DFT results

Within HSE06 hybrid DFT, a Mg3IrAu2(101) slab (P4/mmm, #123) (15.0 Å film) is found to have an electronic DOS in a window of about ±0.2 eV centered on the Fermi energy of 0.298 states/eV per atom.